compound; space group; method; remark; result; experimental value
TiRhPtAl; I4̄m2, no. 119; r2SCAN meta-GGA; -; "ρ 10.70 g cm⁻³; avg. NN distance rNN 2.692 Å; lattice constant a 4.016 Å; lattice constant c 7.173 Å; mean Rh-site bond distance (CN = 12) 2.741 Å"; -
Zn₂Sb; P6₃/mmc, no. 194; GGA-PBEsol; -; "ρ 7.136 g cm⁻³; avg. NN distance rNN 2.664 Å; lattice constant a 4.135 Å; lattice constant c 7.938 Å; mean Zn-site bond distance (CN = 7) 2.737 Å"; -
Cd₂SnSSe₂; P3m1, no. 156; r2SCAN meta-GGA; -; "ρ 4.887 g cm⁻³; avg. NN distance rNN 2.650 Å; lattice constant a 4.246 Å; lattice constant c 11.61 Å; mean Sn-site bond distance (CN = 4) 2.908 Å"; -
YScCTe; P6̄m2, no. 187; GGA-PBEsol; -; "ρ 5.797 g cm⁻³; avg. NN distance rNN 2.580 Å; lattice constant a 3.662 Å; lattice constant c 13.49 Å; mean Te-site bond distance (CN = 6) 3.005 Å"; -
Sn5GeSiC3; Cm; r2SCAN meta-GGA; -; "ρ 5.996 g cm⁻³; avg. NN distance rNN 2.243 Å; lattice constant a 19.72 Å; b 3.833 Å; lattice constant c 5.568 Å; cell angle beta (conventional cell) 106.0 degrees"; -
In₃AlSb₄; P3m1, no. 156; r2SCAN meta-GGA; -; "ρ 5.288 g cm⁻³; avg. NN distance rNN 2.773 Å; lattice constant a 4.553 Å; lattice constant c 15.01 Å; mean Sb-site bond distance (CN = 4) 2.798 Å"; -
Ag₂Al₂Se₂TeS; P1, no. 1; r2SCAN meta-GGA; -; "ρ 4.862 g cm⁻³; avg. NN distance rNN 2.422 Å; lattice constant a 5.926 Å; b 6.149 Å; lattice constant c 6.884 Å; average distance from Te to its 4 nearest neighbors 2.693 Å"; -
MgZnCdHgSe4; I-4; r2SCAN meta-GGA; -; "ρ 5.582 g cm⁻³; avg. NN distance rNN 2.529 Å; lattice constant a 5.982 Å; lattice constant c 11.95 Å; average distance from Mg to its 4 nearest neighbors 2.583 Å; average distance from Zn to its 4 nearest neighbors 2.466 Å"; -
Hf6CNO; P312; r2SCAN meta-GGA; -; "ρ 13.21 g cm⁻³; avg. NN distance rNN 2.250 Å; lattice constant a 5.608 Å; lattice constant c 5.136 Å; average distance from N to its 6 nearest neighbors 2.243 Å; average distance from C to its 6 nearest neighbors 2.255 Å"; -
Ac4Se3SCl4; P-43m; r2SCAN meta-GGA; -; "ρ 5.890 g cm⁻³; avg. NN distance rNN 3.100 Å; lattice constant a 7.191 Å; average distance from S to its 4 nearest neighbors 3.072 Å; average distance from Se to its 4 nearest neighbors 3.128 Å"; -
PbPtS₃Se; C2/m, no. 12; r2SCAN meta-GGA; -; "ρ 6.473 g cm⁻³; avg. NN distance rNN 2.465 Å; lattice constant a 12.91 Å; b 7.285 Å; lattice constant c 7.699 Å; cell angle beta (conventional cell) 125.1 degrees"; -
TiMnRu₂; P4/mmm, no. 123; r2SCAN meta-GGA; -; "ρ 9.109 g cm⁻³; avg. NN distance rNN 2.623 Å; lattice constant a 4.260 Å; lattice constant c 3.062 Å; mean Ti-site bond distance (CN = 14) 2.797 Å"; -
Ti₂Ta₅Mo; I4/mmm, no. 139; GGA-PBEsol; -; "ρ 13.44 g cm⁻³; avg. NN distance rNN 2.802 Å; lattice constant a 6.486 Å; lattice constant c 6.439 Å; mean Mo-site bond distance (CN = 8) 2.802 Å"; -
CsRb₂Ir₃S₆; Cm, no. 8; HSE06 hybrid DFT; -; "ρ 6.900 g cm⁻³; avg. NN distance rNN 2.610 Å; lattice constant a 6.429 Å; b 11.14 Å; lattice constant c 7.526 Å; cell angle beta (conventional cell) 106.6 degrees"; -
La3As2Sb; P-3m1; r2SCAN meta-GGA; -; "ρ 6.037 g cm⁻³; avg. NN distance rNN 3.138 Å; lattice constant a 4.461 Å; lattice constant c 10.99 Å; mean Sb-site bond distance (CN = 6) 3.245 Å"; -
NaInF₂Cl₂; P4/mmm, no. 123; HSE06 hybrid DFT; -; "ρ 2.946 g cm⁻³; avg. NN distance rNN 2.417 Å; lattice constant a 4.145 Å; lattice constant c 8.094 Å; mean Na-site bond distance (CN = 8) 3.323 Å"; -
MgPtPdGa; Pmmm; r2SCAN meta-GGA; -; "ρ 10.99 g cm⁻³; avg. NN distance rNN 2.696 Å; lattice constant a 3.534 Å; b 4.073 Å; lattice constant c 4.151 Å; mean Ga-site bond distance (CN = 12) 2.777 Å"; -
Ca4AsSe2Cl; I4/mmm; r2SCAN meta-GGA; -; "ρ 3.402 g cm⁻³; avg. NN distance rNN 2.910 Å; lattice constant a 5.899 Å; lattice constant c 12.03 Å; mean Se-site bond distance (CN = 6) 2.972 Å"; -
LaY₄Au; P4/mmm, no. 123; GGA-PBEsol; -; "ρ 6.662 g cm⁻³; avg. NN distance rNN 3.303 Å; lattice constant a 3.601 Å; lattice constant c 13.29 Å; mean Au-site bond distance (CN = 8) 3.061 Å"; -
Ga₄N₃As; P3m1, no. 156; r2SCAN meta-GGA; -; "ρ 5.963 g cm⁻³; avg. NN distance rNN 2.006 Å; lattice constant a 3.363 Å; lattice constant c 11.26 Å; mean N-site bond distance (CN = 4) 2.006 Å"; -
Pb2ZnSnSe4; R-3m; HSE06 hybrid DFT; -; "ρ 7.290 g cm⁻³; avg. NN distance rNN 2.921 Å; lattice constant a 4.178 Å; lattice constant c 41.34 Å; mean Zn-site bond distance (CN = 6) 2.773 Å"; -
Si3Sb4; P63/m; r2SCAN meta-GGA; -; "ρ 4.189 g cm⁻³; avg. NN distance rNN 2.622 Å; lattice constant a 10.99 Å; lattice constant c 4.331 Å; mean Sb-site bond distance (CN = 3) 2.637 Å"; -
SnGe5C2; Cmm2; r2SCAN meta-GGA; -; "ρ 5.797 g cm⁻³; avg. NN distance rNN 2.192 Å; lattice constant a 7.324 Å; b 7.415 Å; lattice constant c 5.336 Å; mean C-site bond distance (CN = 4) 2.150 Å"; -
ZrMoTiTe₆; R3, no. 146; r2SCAN+rVV10; -; "ρ 6.515 g cm⁻³; avg. NN distance rNN 2.790 Å; lattice constant a 6.606 Å; lattice constant c 20.25 Å; average distance from Mo to its 6 nearest neighbors 2.798 Å; average distance from Zr to its 6 nearest neighbors 2.869 Å"; -
SrGaB₂S₃O₃; P1, no. 1; r2SCAN meta-GGA; -; "ρ 3.479 g cm⁻³; avg. NN distance rNN 1.685 Å; lattice constant a 5.214 Å; b 5.541 Å; lattice constant c 6.418 Å; ⟨dNN⟩ for O 1.342 Å"; -
KTiO3; C2/m; HSE06 hybrid DFT; -; "ρ 3.643 g cm⁻³; avg. NN distance rNN 1.907 Å; lattice constant a 10.13 Å; b 4.053 Å; lattice constant c 6.796 Å; cell angle beta (conventional cell) 118.1 degrees"; -
WRu3AlGa; I4/mmm; GGA-PBEsol; -; "ρ 11.78 g cm⁻³; avg. NN distance rNN 2.599 Å; lattice constant a 4.244 Å; lattice constant c 18.28 Å; average distance from Al to its 14 nearest neighbors 2.772 Å; average distance from Ga to its 14 nearest neighbors 2.771 Å"; -
TiCr₃Al₂; P4/mmm, no. 123; GGA-PBEsol; -; "ρ 5.211 g cm⁻³; avg. NN distance rNN 2.606 Å; lattice constant a 3.013 Å; lattice constant c 9.047 Å; mean Cr-site bond distance (CN = 8) 2.610 Å"; -
Cs2MoBr6; Fm-3m; r2SCAN meta-GGA; -; "ρ 4.423 g cm⁻³; avg. NN distance rNN 2.838 Å; lattice constant a 10.81 Å; mean Mo-site bond distance (CN = 6) 2.557 Å"; a = 10.7 Å (cubic)
InB₃Sb₂As₂; Amm2, no. 38; GGA-PBEsol; -; "ρ 5.914 g cm⁻³; avg. NN distance rNN 2.219 Å; lattice constant a 3.568 Å; b 7.844 Å; lattice constant c 10.85 Å; Sb-site bond distance averaged over the first neighbor shell 2.343 Å"; -
HgMnSeTe; P3m1, no. 156; GGA-PBEsol; not the ground state; "ρ 6.555 g cm⁻³; avg. NN distance rNN 2.618 Å; lattice constant a 4.380 Å; lattice constant c 21.14 Å; mean Mn-site bond distance (CN = 4) 2.607 Å"; -
PtTe₃; P4/mmm, no. 123; r2SCAN meta-GGA; -; "ρ 9.240 g cm⁻³; avg. NN distance rNN 2.921 Å; lattice constant a 4.216 Å; lattice constant c 5.842 Å; mean Pt-site bond distance (CN = 6) 2.961 Å"; -